{"formula": "monoclinic (P21/c) HfO2 with Ho on 6.25% of the cation sites and compensating vacancies on 1.56% of the O sites", "case": "stress-free, one quasi-random Hf30Ho2O63 cell", "xc": "r2SCAN+rVV10", "mean Bader charge of Ho [e]": 2.20, "mean Bader charge of Hf [e]": 2.72, "mean Bader charge of O [e]": -1.36}